First-principles data

| Crystal | Theory | Remark | 0 K thermochemical threshold energy [eV] |
|---|---|---|---|
| gas-phase DEA channel La(OH)<sub>2</sub> + e⁻ → La(OH) + OH⁻ | ωB97M-V//ωB97X-D3(BJ) | not checked against measurements | 3.42 |
| the gas-phase ion-pair formation e⁻ + TiF4(NH3) → TiF3(NH3)⁺ + F⁻ + e⁻ | ωB97M-V//ωB97X-D3(BJ) | not checked against measurements | 9.27 |